the reaction SiH3N(CH3)2* → N(CH3)2* + SiH3* on Si-terminated NbSi2(10-12); harmonic transition-state theory on r2SCAN+rVV10//rev-vdW-DF2 (remark: the same calculation in rev-vdW-DF2 missed its lab check on barriers; the saddle has no imaginary mode on a rigid slab; it probably has a faster way to split); 200 °C forward rate constant, log10(k/s⁻¹) 9.4; 300 °C forward rate constant, log10(k/s⁻¹) 10.0; 400 °C forward rate constant, log10(k/s⁻¹) 10.5; 300 °C reverse rate constant per site at unit coverages, log10(k/s⁻¹) 7.1; log₁₀ of the surface reaction probability per collision from the gas phase at 300 °C 0.0
SiH2CH2CHCH2* → CH2CHCH2* + SiH2* on Si-terminated IrSi(011) (b < a < c); harmonic transition-state theory on r2SCAN+rVV10//rev-vdW-DF2 (remark: the same calculation in rev-vdW-DF2 missed its lab check on barriers); 200 °C forward rate constant, log10(k/s⁻¹) 4.6; 300 °C forward rate constant, log10(k/s⁻¹) 6.4; 400 °C forward rate constant, log10(k/s⁻¹) 7.6; 300 °C reverse rate constant per site at unit coverages, log10(k/s⁻¹) 4.7
scission of surface-bound CHC(C)C into surface-bound CCC and CH on Ni(111); harmonic transition-state theory on optB88-vdW//rev-vdW-DF2 (remark: the same calculation in rev-vdW-DF2 missed its lab check on barriers); 200 °C forward rate constant, log10(k/s⁻¹) 7.6; 300 °C forward rate constant, log10(k/s⁻¹) 8.7; 400 °C forward rate constant, log10(k/s⁻¹) 9.4; 300 °C reverse rate constant per site at unit coverages, log10(k/s⁻¹) 3.6
elementary step Al(C2H5)3Br* + * → Al(C2H5)3* + Br* on Al3Ti(110) with Al termination; harmonic transition-state theory on optB88-vdW//rev-vdW-DF2 (remark: the same calculation in rev-vdW-DF2 missed its lab check on barriers; a reactant or product has no intact minimum); 200 °C forward rate constant, log10(k/s⁻¹) 9.3; 300 °C forward rate constant, log10(k/s⁻¹) 10.0; 400 °C forward rate constant, log10(k/s⁻¹) 10.5
H* + NiCl2* → HCl* + NiCl* on Si-terminated NiSi2(111); harmonic transition-state theory on RPBE//rev-vdW-DF2; lg(kf/s⁻¹) at 200 °C, site-normalised, unit coverages -2.1; lg(kf/s⁻¹) at 300 °C, site-normalised, unit coverages 0.6; lg(kf/s⁻¹) at 400 °C, site-normalised, unit coverages 2.5; 300 °C reverse rate constant per site at unit coverages, log10(k/s⁻¹) 1.7
reaction N2H4* → 2 NH2* on Mo/N-terminated β-Mo2N(001); harmonic transition-state theory on optB88-vdW//rev-vdW-DF2 (remark: the same calculation in rev-vdW-DF2 missed its lab check on barriers); 200 °C forward rate constant, log10(k/s⁻¹) 11.9; 300 °C forward rate constant, log10(k/s⁻¹) 12.2; 400 °C forward rate constant, log10(k/s⁻¹) 12.4; 300 °C reverse rate constant per site at unit coverages, log10(k/s⁻¹) -8.6; log₁₀ of the surface reaction probability per collision from the gas phase at 300 °C 0.0
the reaction SiF2CH3* → SiFCH3* + F* on Si-terminated C49-TiSi2(021) (axes a < c < b); harmonic transition-state theory on RPBE//rev-vdW-DF2; 200 °C forward rate constant, log10(k/s⁻¹) 3.9; 300 °C forward rate constant, log10(k/s⁻¹) 5.4; 400 °C forward rate constant, log10(k/s⁻¹) 6.4; 300 °C reverse rate constant per site at unit coverages, log10(k/s⁻¹) 7.3
elementary step CH2NC* + * → CH2* + CN* on Si-terminated CoSi2(111); harmonic transition-state theory on rev-vdW-DF2 (remark: this method missed its lab check on barriers); 200 °C forward rate constant, log10(k/s⁻¹) 2.9; 300 °C forward rate constant, log10(k/s⁻¹) 4.8; 400 °C forward rate constant, log10(k/s⁻¹) 6.2; 300 °C reverse rate constant per site at unit coverages, log10(k/s⁻¹) 2.5
conversion of surface-bound cyclo[CCHCHCH(O)CHCH] to cyclo[CCCHCH(O)CHCH] by O adatoms, with OH* as co-product, on Mo(110); harmonic transition-state theory on optB88-vdW//rev-vdW-DF2 (remark: the same calculation in rev-vdW-DF2 missed its lab check on barriers); lg(kf/s⁻¹) at 200 °C, site-normalised, unit coverages -1.6; lg(kf/s⁻¹) at 300 °C, site-normalised, unit coverages 1.0; lg(kf/s⁻¹) at 400 °C, site-normalised, unit coverages 2.8; 300 °C reverse rate constant per site at unit coverages, log10(k/s⁻¹) 6.0
reaction SiN(CH3)2* → N(CH3)2* + Si* on Si-terminated hexagonal MoSi2(10-11); harmonic transition-state theory on rev-vdW-DF2 (remark: this method missed its lab check on barriers); 200 °C forward rate constant, log10(k/s⁻¹) 3.7; 300 °C forward rate constant, log10(k/s⁻¹) 5.2; 400 °C forward rate constant, log10(k/s⁻¹) 6.2; 300 °C reverse rate constant per site at unit coverages, log10(k/s⁻¹) 6.2
the reaction AlH2(N(CH3)2)* → AlH2* + N(CH3)2* on Al/Ni-terminated NiAl(110); harmonic transition-state theory on rev-vdW-DF2 (remark: this method missed its lab check on barriers); 200 °C forward rate constant, log10(k/s⁻¹) 1.9; 300 °C forward rate constant, log10(k/s⁻¹) 3.8; 400 °C forward rate constant, log10(k/s⁻¹) 5.2; 300 °C reverse rate constant per site at unit coverages, log10(k/s⁻¹) 10.4; log₁₀ of the surface reaction probability per collision from the gas phase at 300 °C 0.0
reaction Al(iPr-amd)(CH3)* → Al(iPr-amd)* + CH3* on Cu(111), iPr-amd: N,N'-diisopropylacetamidinate; harmonic transition-state theory on optB88-vdW//rev-vdW-DF2 (remark: the same calculation in rev-vdW-DF2 missed its lab check on barriers); 200 °C forward rate constant, log10(k/s⁻¹) 5.2; 300 °C forward rate constant, log10(k/s⁻¹) 6.6; 400 °C forward rate constant, log10(k/s⁻¹) 7.6; 300 °C reverse rate constant per site at unit coverages, log10(k/s⁻¹) 10.8
scission of surface-bound BHOH into surface-bound BH and OH on Ru(0001); harmonic transition-state theory on r2SCAN+rVV10//rev-vdW-DF2 (remark: the same calculation in rev-vdW-DF2 missed its lab check on barriers; a bond is so stretched that an adsorbate may be little more than its pieces); 200 °C forward rate constant, log10(k/s⁻¹) -5.7; 300 °C forward rate constant, log10(k/s⁻¹) -2.6; 400 °C forward rate constant, log10(k/s⁻¹) -0.4
reaction Ta(N(CH3)2)(NH2)* → Ta(N(CH3)2)* + NH2* on N-terminated ε-TaN(10-11); harmonic transition-state theory on RPBE//rev-vdW-DF2; 200 °C forward rate constant, log10(k/s⁻¹) 4.8; 300 °C forward rate constant, log10(k/s⁻¹) 6.2; 400 °C forward rate constant, log10(k/s⁻¹) 7.2; 300 °C reverse rate constant per site at unit coverages, log10(k/s⁻¹) 1.6
reaction cyclo[CH2CH2CH2CH2CH2CH]* → cyclo[CH2CH2CH2CH2CHCH]* + H* on Al-terminated RuAl(100); harmonic transition-state theory on rev-vdW-DF2 (remark: this method missed its lab check on barriers); 200 °C forward rate constant, log10(k/s⁻¹) 2.0; 300 °C forward rate constant, log10(k/s⁻¹) 4.0; 400 °C forward rate constant, log10(k/s⁻¹) 5.4; 300 °C reverse rate constant per site at unit coverages, log10(k/s⁻¹) 7.6
elementary step SiH2Cl* + * → SiH2* + Cl* on Mo5Si3(110) with Si termination; harmonic transition-state theory on r2SCAN+rVV10//rev-vdW-DF2 (remark: the same calculation in rev-vdW-DF2 missed its lab check on barriers); 200 °C forward rate constant, log10(k/s⁻¹) 2.3; 300 °C forward rate constant, log10(k/s⁻¹) 4.2; 400 °C forward rate constant, log10(k/s⁻¹) 5.5; 300 °C reverse rate constant per site at unit coverages, log10(k/s⁻¹) 3.1